Within r2SCAN, an O atom (bonded to 1 In, 1 Ga and 2 Zn; 2.78 Å from the defect) at an O vacancy holding one H (charge -1; as H on metal; the missing O was bonded to 3 Ga; nearest metals Ga at 1.9 Å, Ga at 2.4 Å, Ga at 2.5 Å, Ga at 2.7 Å and Zn at 3.4 Å) in amorphous InGaZnO₄ quenched at 3 K/ps (remark: such values missed their lab check; a learned potential made the glass; it may ionize in a larger cell; metals trap two of the electrons, and in HSE06 such forms are almost never as stable as charge +1) is found to have a ¹⁷O C_Q of -3.77 MHz and a quadrupolar asymmetry of 0.42.

An O atom (bonded to 4 In; 2.72 Å from the defect) at an O vacancy holding two H (charge +2; as one H on metal and a hydroxyl; the missing O was bonded to 4 In; nearest metals In at 2.1 Å, In at 2.2 Å, In at 2.3 Å, In at 2.6 Å and In at 3.6 Å) in amorphous In-Ga-O with In:Ga = 2:1 was studied in LAK on r²SCAN geometries (remark: such values missed their lab check; a learned potential made the glass), where its ¹⁷O C_Q equals -3.02 MHz.

Within LAK on r²SCAN geometries, an O atom (bonded to 3 In and 1 Ga at 1.89 to 2.22 Å) in In-Ga-Zn oxide (amorphous, 10:1:1 metal atomic ratio) (melt-quench model no. 1, without defects) (remark: such values missed their lab check; a learned potential made the glass) is found to have a ¹⁷O C_Q of -1.74 MHz.

Within r2SCAN, an O atom (bonded to 3 Ga; 2.81 Å from the defect) at interstitial H (charge -1; as a hydroxyl; nearest metals Ga at 2.2 Å, Ga at 2.7 Å, Ga at 3.0 Å, Ga at 3.2 Å and Ga at 3.3 Å) in amorphous Ga2O3 (remark: such values missed their lab check; a learned potential made the glass; metals trap two of the electrons, and in HSE06 such forms are almost never as stable as charge +1; includes a lasting rearrangement of the glass) is found to have a ¹⁷O C_Q of 6.51 MHz and a quadrupolar asymmetry of 0.38.

An O atom (bonded to 1 In, 1 Ga and 2 Zn; 3.54 Å from the defect) at an O vacancy (charge +2; the missing O was bonded to 3 Ga; nearest metals Ga at 2.0 Å, Ga at 2.1 Å, Ga at 2.2 Å, Ga at 2.9 Å and Ga at 3.5 Å) in amorphous In-Ga-Zn oxide (In:Ga:Zn = 1:4:1) was studied in HSE06 on r²SCAN geometries (remark: such values missed their lab check; a learned potential made the glass; includes a lasting rearrangement of the glass), where its ¹⁷O C_Q equals -2.21 MHz.

Within LAK on r²SCAN geometries, an O atom (bonded to 2 Ga and 1 Zn; 2.89 Å from the defect) at an O vacancy (charge 0; the missing O was bonded to 2 Ga and 1 Zn; nearest metals Ga at 1.5 Å, Ga at 1.7 Å, Zn at 2.2 Å, Ga at 3.2 Å and Ga at 3.3 Å) in amorphous Ga-Zn oxide (Ga:Zn = 2:1) (remark: such values missed their lab check; a learned potential made the glass) is found to have a ¹⁷O C_Q of 5.06 MHz.

Within r²SCAN with semicore states, an O atom (bonded to 1 Ga and 2 Zn at 1.79 to 1.94 Å) in amorphous In-Ga-Zn oxide (In:Ga:Zn = 1:1:4) (defect-free, quenched sample 1) (remark: such values missed their lab check; a learned potential made the glass) is found to have a ¹⁷O C_Q of 5.26 MHz.

An O atom (bonded to 2 In and 1 Ga; to 2 In, 1 Ga and 1 Zn without the defect; 3.76 Å from the defect) at interstitial H (charge -1; as a hydroxyl; nearest metals Ga at 2.4 Å, Zn at 2.6 Å, In at 2.7 Å, In at 2.7 Å and Zn at 3.0 Å) in In-Ga-Zn oxide (amorphous, 1:3:6 metal atomic ratio) was studied in LAK on r²SCAN geometries (remark: such values missed their lab check; a learned potential made the glass; metals trap two of the electrons, and in HSE06 such forms are almost never as stable as charge +1), where its ¹⁷O C_Q equals 4.79 MHz.

Within r2SCAN, an O atom (bonded to 2 In and 1 Ga; to 3 In and 1 Ga without the defect; 2.90 Å from the defect) at an O vacancy holding one H (charge +1; as H on metal; the missing O was bonded to 2 In, 1 Ga and 1 Zn; nearest metals Zn at 1.8 Å, In at 2.0 Å, In at 2.1 Å, Ga at 2.8 Å and Ga at 3.5 Å) in In-Ga-Zn oxide (amorphous, 3:1:2 metal atomic ratio) (remark: such values missed their lab check; a learned potential made the glass) is found to have a ¹⁷O C_Q of 3.97 MHz and a quadrupolar asymmetry of 0.39.

An O atom (bonded to 3 In; 3.78 Å from the defect) at interstitial H (charge +1; as a hydroxyl; nearest metals In at 2.6 Å, In at 2.8 Å, In at 2.9 Å, In at 3.2 Å and In at 3.3 Å) in amorphous-phase In₂O₃ was studied in LAK on r²SCAN geometries (remark: such values missed their lab check; a learned potential made the glass), where its ¹⁷O C_Q equals 4.60 MHz.

An O atom (bonded to 4 In at 2.18 to 2.34 Å) in amorphous In-Ga-O with In:Ga = 3:1 (melt-quench model no. 1, without defects) was studied in LAK on r²SCAN geometries (remark: such values missed their lab check; a learned potential made the glass), where its ¹⁷O C_Q equals 2.19 MHz.

Within r2SCAN, an O atom (bonded to 1 In and 3 Zn at 1.96 to 2.13 Å) in In-Ga-Zn oxide (amorphous, 2:1:2 metal atomic ratio) (melt-quench model no. 2, without defects) (remark: such values missed their lab check; a learned potential made the glass) is found to have a ¹⁷O C_Q of 1.48 MHz and a quadrupolar asymmetry of 0.82.

Within LAK on r²SCAN geometries, an O atom (bonded to 2 In and 1 Ga; 2.81 Å from the defect) at interstitial H (charge +1; as a hydroxyl; nearest metals Ga at 2.4 Å, Ga at 2.5 Å, In at 2.5 Å, In at 2.6 Å and Ga at 3.1 Å) in amorphous In-Ga oxide (In:Ga = 1:1) (remark: such values missed their lab check; a learned potential made the glass) is found to have a ¹⁷O C_Q of 4.27 MHz.

Within r2SCAN, an O atom (bonded to 2 In and 1 Ga; 3.15 Å from the defect) at an O vacancy (charge 0; the missing O was bonded to 2 In and 2 Ga; nearest metals Ga at 1.5 Å, In at 1.9 Å, In at 2.3 Å, Ga at 2.5 Å and Ga at 3.4 Å) in amorphous In-Ga-O with In:Ga = 1:2 (remark: such values missed their lab check; a learned potential made the glass) is found to have a ¹⁷O C_Q of 4.20 MHz and a quadrupolar asymmetry of 0.55.

Within LAK on r²SCAN geometries, an O atom (bonded to 1 In and 4 Zn; 3.81 Å from the defect) at an O vacancy holding two H (charge +2; as one H on metal and a hydroxyl; the missing O was bonded to 3 In and 1 Zn; nearest metals Zn at 1.9 Å, In at 2.2 Å, In at 2.2 Å, In at 2.7 Å and Zn at 3.3 Å) in amorphous In-Zn-O with In:Zn = 1:1 (remark: such values missed their lab check; a learned potential made the glass; the structure isn't a minimum in HSE06) is found to have a ¹⁷O C_Q of 2.06 MHz.

An O atom (bonded to 2 In and 2 Zn; 2.34 Å from the defect) at interstitial H (charge -1; as H on metal; nearest metals Zn at 1.6 Å, Zn at 1.7 Å, In at 2.7 Å, Zn at 2.7 Å and In at 2.8 Å) in amorphous In-Zn-O with In:Zn = 1:3 was studied in LAK on r²SCAN geometries (remark: such values missed their lab check; a learned potential made the glass; usually not the lowest form at this charge), where its ¹⁷O C_Q equals 1.56 MHz.